[HSE06] GaAl7N8 (Cm), W on Ga's site, an ordered alloy (remark: a charge may not be stable): lowest stable charge = -2 e
[r2SCAN+rVV10] pristine TiN(100), reaction [C6H13S]* + MoCl5 → Cl* + [C6H13S]MoCl4 at a full inhibitor layer of hexanethiol (bound by HexSH → C6H13S* + ½ H2; 5.6 per nm²), 1.78 nm² cell (remark: not checked against measurements; a higher saddle may lie on the way; from a constrained structure, not a true saddle): transition-state energy (relative to the separated reactants) = 1.24 eV
[r2SCAN+rVV10] (Ca, Zr)-codoped w-AlN with Ca on 25% and Zr on 25% of cation sites, stress-free, one quasi-random Al24Ca12Zr12N48 cell, single domain (remark: this method missed its lab check): piezoelectric constant d33 = 39.7 pm/V, piezoelectric constant d31 = -13.2 pm/V, piezoelectric constant d15 = -3.9 pm/V, piezoelectric constant d33,f of a clamped film (along c) = 20.49 pm/V
[transition-state theory on rev-vdW-DF2//r2SCAN+rVV10] clean Mo(110), reaction Mo(CO)6 → Mo(CO)5* + CO*, 1.12 nm² cell, gas at 10 Pa (remark: this method missed its lab check on sticking probabilities; a higher saddle may lie on the way; the adsorbed molecule has a nearly broken bond): Arrhenius activation energy of the reaction from the adsorbed state (250 °C) = 0.13 eV, log10 of the rate constant of the reaction from the adsorbed state in s⁻¹ (250 °C) = 11.2
[RPBE on rescaled r2SCAN geometries] tungsten (#229), interstitial P atom (P_i), most stable site, P next to 6 W, P taken from PH3 with release of H2 (remark: not checked against measurements): solution energy (without zero-point energy) = 5.59 eV, solution energy (with zero-point energy from r2SCAN) = 5.46 eV
[ωB97M-V without VV10//ωB97X-D3(BJ)] gaseous WOCl4(AsH3), name: (arsine)tetrachlorooxotungsten: dipole moment = 3.46 D
[ωB97M-V//ωB97X-D3(BJ)] gaseous ZrCl3Br, name: bromotrichlorozirconium: Br 4p share of the orbital emptied by vertical ionization = 81 %, Cl 3p share of the orbital emptied by vertical ionization = 16 %, root-mean-square radius of the orbital emptied by vertical ionization = 1.9 Å
[harmonic transition-state theory on rev-vdW-DF2] HI* + O* → OH* + I* on the mixed cobalt–silicon-terminated (100) surface of CoSi (remark: this method missed its lab check on barriers): log10 of the forward rate constant in s⁻¹ (200 °C, per site at unit coverages) = 10.3, log10 of the forward rate constant in s⁻¹ (300 °C, per site at unit coverages) = 10.7, log10 of the forward rate constant in s⁻¹ (400 °C, per site at unit coverages) = 11.0, log10 of the backward rate constant in s⁻¹ (300 °C, per site at unit coverages) = 1.2
[r2SCAN] amorphous InGaZnO4, Zn atom (bonded to 5 O; to 6 O without the defect; 3.80 Å from the defect) at interstitial H (charge +1; as a hydroxyl; nearest metals Zn at 2.5 Å, In at 2.6 Å, Ga at 3.0 Å, In at 3.0 Å and In at 3.2 Å) (remark: such values missed their lab check; a learned potential made the glass; includes a lasting rearrangement of the glass): quadrupole coupling C_Q of ⁶⁷Zn = 20.5 MHz, field-gradient asymmetry η = 0.86
[r2SCAN+rVV10] Si(111) with one H bonded to every outermost Si atom, etch step (*Si)3SiBr + Br(g) → (*Si)2SiBr2 + *Si• (Br• breaking the Si-Si back bond), 1.15 nm² cell (remark: its electronic state is in doubt; without the halogen atom's spin-orbit coupling): zero-point correction to the reaction energy (from the separated reactants to the product) = 0.01 eV
[DD-RSH-CAM] rhombohedral yttrium oxyfluoride (#166), B on the F site (BF) (remark: a charge may not be stable; the host's gap may be too wide): transition level above valence band (+2/+1) = 5.89 eV, transition level below conduction band (+2/+1) = 2.64 eV, transition level above valence band (+1/0) = 6.08 eV, transition level below conduction band (+1/0) = 2.44 eV
[r2SCAN+rVV10//rev-vdW-DF2] reaction CH3CHCHC* → CH2CHCHC* + H* on Si-terminated ZrSi2(021) (axes c < a < b) (remark: not checked against measurements): reaction energy (each species adsorbed separately) = -0.33 eV
[scalar-relativistic Hartree-Fock] pair of neutral Ba and Ta atoms in vacuum, lowest electronic state found, relative to the separate atoms (remark: not checked against measurements): interaction energy (0.4 Å apart) = 8608.4 eV, interaction energy (0.45 Å apart) = 5949.8 eV, interaction energy (0.5 Å apart) = 4258.9 eV, interaction energy (0.6 Å apart) = 2341.3 eV, interaction energy (0.7 Å apart) = 1347.4 eV, interaction energy (0.8 Å apart) = 806.6 eV
[r2SCAN with a full core hole] In-Ga-O in the amorphous phase (In:Ga at. ratio 1:1), O atom (neighbours Ga at 1.83 Å (which has 5 O), In at 2.05 Å (5 O), In at 2.12 Å (5 O)), defect-free, quenched sample 4, 1 eV broadening, energy scale calibrated to ZnO's measured peak (remark: such values missed their lab check; a learned potential made the glass): onset of the O K-edge absorption (where the cross-section reaches 0.25 Mb) = 532.06 eV, centroid of the O K-edge absorption (over 528 to 548 eV) = 538.51 eV, peak energy of the O K-edge absorption (1st of 2 peaks) = 534.2 eV, peak energy of the O K-edge absorption (2nd of 2 peaks) = 537.7 eV
[a collision-limit estimate on CCSD(T)//PBE0-D3(BJ)] the gas-phase reaction V(NtBu)I3 → V(NtBu)I2 + I (remark: not checked against measurements; the program warned about an electronic state): log10 of an upper bound on the high-pressure rate constant in s⁻¹ (200 °C) = -6.4, log10 of an upper bound on the high-pressure rate constant in s⁻¹ (300 °C) = -2.1, log10 of an upper bound on the high-pressure rate constant in s⁻¹ (400 °C) = 0.9
[harmonic transition-state theory on r2SCAN+rVV10//rev-vdW-DF2] the reaction cyclo[SiSiSi]* → SiSiSi* on Ru(0001) (remark: the same calculation in rev-vdW-DF2 missed its lab check on barriers; an adsorbate's atoms are at most weakly bonded to each other): log10 of the forward rate constant in s⁻¹ (200 °C) = 7.8, log10 of the forward rate constant in s⁻¹ (300 °C) = 8.7, log10 of the forward rate constant in s⁻¹ (400 °C) = 9.3, log10 of the backward rate constant in s⁻¹ (300 °C) = 10.7